Simulation summary

Crystal	Symmetry	Case	Functional	Remark	Result	measured
hexagonal Ag₃B	P6₃22	-	HSE06	-	calculated electronic band gap 0.0 eV	-
Heusler ZrNi2Ga	Fm-3m	-	HISS+SOC	-	near-Fermi-level density of states (DOS, window half-width ≈ 0.2 eV) 0.531 states/eV per atom; Fermi velocity averaged over the Fermi surface 4.120 10⁵ m/s	-
Te	P3121	at 2 GPa	r2SCAN	-	cell parameter a 4.368 Å; unit cell dimension c 5.953 Å; theoretical density 6.463 g/cm³; mean nearest-neighbour distance 2.864 Å; minimum first-shell distance around Te 2.864 Å; distance from Te to its farthest first-shell neighbor 2.864 Å	Te (A8 (Se type), hexagonal, P3121) at ambient pressure: a = 4.457, c = 5.927 Å (298 K); Te (rhombohedral, P3121) at ambient pressure: density 6.232 g/cm³
tetragonal TaTiBa₂O₆	P4/mmm	-	PBEsol+DMFT	-	maximum long-time d-shell magnetic moment in the paramagnetic phase 0.283 Bohr magnetons; largest instantaneous d-shell magnetic moment 1.289 Bohr magnetons; quasiparticle mass enhancement 1/Z 1.387	-
orthorhombic Al₃InP₂As₂	Cmm2	-	r2SCAN	-	volume 23 Å³/atom	-
ZrSiC2	Pmn21	on the lattice of TiSiC2	HSE06	-	calculated electronic band gap 1.0 eV	-
orthorhombic TaSr₂NO₃	Cmcm	-	PBEsol	doubtful	CBM effective mass 0.27 m_e	-
Ga6P2As3Sb	Pmm2	-	r2SCAN+rVV10	-	volume 23 Å³/atom	-
triclinic SnCoCl₄F₂	P-1	-	PBEsol	-	net magnetic moment μ 0.4 μB/atom	-
rhombohedral PtCdH₆	R-3	-	SevenNet-l3i5 (machine-learned potential)	-	K_0 19 GPa	-
monoclinic Ga₂AlInSc₂N₆	Pm	-	HSE06	-	volume 10 Å³/atom	-
orthorhombic Ni₂AuAgSr₂Si₄	C222	-	r2SCAN	-	volume 18 Å³/atom	-
tetragonal ZnBaAsF	P4/nmm	-	PET-OMAD-S (machine-learned potential)	-	volume 21 Å³/atom	-
trigonal ZrAgKF₆	P312	at 10 GPa	r2SCAN	doubtful: two programs disagree under PBEsol	unit cell dimension c 4.113 Å	-
A-lanthana	-	+2% uniaxial strain along [1-100], other dimensions held	DD-RSH-CAM	-	calculated electronic band gap 6.2 eV	unstrained La2O3 (P-3m1): band gap 5.5 eV
NiAl4Pb	P4/mmm	-	TM	-	near-Fermi-level density of states (DOS, window half-width ≈ 0.2 eV) 0.449 states/eV per atom	-
orthorhombic GaV	Cmcm	+1.5% biaxial strain in the (001) plane, other dimensions held	CHGNet 0.3.0 (machine-learned potential)	-	strain-induced change in total energy 5.060 meV atom⁻¹; average in-plane stress (tensile positive) 3.693 GPa	-
GeAlSbSe	P3m1	-	BEEF-vdW	-	second-order elastic constant C33 12.98 GPa; second-order elastic constant C44 2.78 GPa; Poisson's ratio (Hill) 0.246	-
trigonal GaSbNP	P3m1	-	AM05	doubtful: it includes the strain energy of another functional's geometry	formation enthalpy 0.2 eV/atom	-
trigonal BiVBaO₆	P312	-	evGW0@PBEsol	-	calculated minimum direct band gap 2.613 eV	-
tetragonal RuCrZrTi	P4mm	-	r2SCAN	-	lowest optical-branch frequency at the BZ center (negative for an imaginary mode) 137.6 1/cm	-
Mg5ZnO6	P-4m2	at 3 GPa	PBEsol	-	lowest optical-branch frequency at the BZ center (negative for an imaginary mode) 126.6 1/cm; mean phonon thermal conductivity κ_ph at a temperature of 300 K 24.70 W/m·K; in-plane (⊥ c) lattice thermal conductivity at 300 K 23.59 W/m·K; lattice thermal conductivity parallel to c (300 K) 26.91 W/m·K; Tr(κ_L)/3 at 300 K with zero isotopic mass variance 25.88 W/m·K	-
orthorhombic Al₅NbTi₂	Pmmm	-	SCAN	-	formation enthalpy -0.4 eV/atom	-
orthorhombic ZnMg₃O₄	Cmmm	-	MACE-MPA-0 (machine-learned potential)	-	volume 10 Å³/atom	-